We ran r²SCAN+rVV10 on triclinic C$_{30}$H$_{32}$N$_{6}$NiO$_{4}$P$_{2}$S$_{4}$ in P$\bar{1}$ and found that its bulk over shear modulus is 2.35, its longitudinal sound speed is 3.37 km/s, its transverse sound speed is 1.76 km/s, its mean sound speed is 1.96 km/s, its Debye temperature is 266 K and its minimum lattice thermal conductivity is 0.79 W/(m K). We ran r²SCAN shifted to the HSE06 gap on tetragonal BaWO$_{4}$ (barium tungsten oxide) in I4$_{1}$/amd and found that its refractive index at 589 nm (across c) is 1.78 and its refractive index at 589 nm (along c) is 1.87. In experiments on BaWO4 (tetragonal, I41/a), the refractive index is 1.8426 (single crystal, at 589 nm, in the basal plane, 298 K) and the refractive index is 1.8405 (single crystal, at 589 nm, along c, 298 K). When monoclinic CaY$_{4}$S$_{4}$ (calcium yttrium sulfide) in C2/m is calculated with r2SCAN, the interband ε2 (0.5 eV) is 39, the interband ε2 (0.75 eV) is 35, the interband ε2 (1 eV) is 19, the interband ε2 (1.25 eV) is 19, the interband ε2 (1.5 eV) is 17 and the interband ε2 (2 eV) is 7.5. When RbAgPbCl4 in P21/m is calculated with r²SCAN+rVV10, the electrons per atom (filled shells, Rb 4p) is 6.0, the band centre from the valence band top (filled shells, Rb 4p) is -9.42 eV, the electrons per atom (filled shells, Ag 4d) is 9.8, the band centre from the valence band top (filled shells, Ag 4d) is -2.07 eV, the electrons per atom (filled shells, Pb 6s) is 2.0 and the band centre from the valence band top (filled shells, Pb 6s) is -6.46 eV.